DFT results

crystal; space group; system; method; remark; solute-vacancy binding energy (positive if they attract) [eV]
cubic OsAl; Pm-3m, no. 221; vacancy-assisted rhenium migration, on Al's site, paired with a vacancy of Al; DFT-r2SCAN; "not checked against measurements; in the lowest pair an atom of Os has filled the Al vacancy and left its own site empty"; 0.25